DFT results

Task: estimate the r2SCAN meta-GGA result for the Y-Hf-Au compound Y4HfAu5 (P4/mmm, no. 123).
Answer: calculated band-gap energy 0.0 eV

Measurements on Ag (phase not stated) at ambient pressure find a band gap of 0 eV (a metal, no gap).
Task: estimate the HSE06 hybrid DFT result for Ag (Im-3m, no. 229) (at 7.5 GPa).
Answer: calculated band-gap energy 0.0 eV

Q: What does HISS+SOC give for the Ir-Ni compound Ir5Ni3 (I-4m2, no. 119) (-0.8% biaxial strain in the (001) plane)?
A: The calculated band-gap energy is 0.0 eV.

Task: estimate the DFT (PBEsol) result for the Cs-K-Au-Bi compound Cs3K2AuBi2 (R-3m, no. 166).
Answer: calculated band-gap energy 0.5 eV